Calculated properties

Calculations on Y2Fe2O5F2 [I41/amd] with HSE06 yield a mean altermagnetic splitting in HSE06 of 0.121 eV.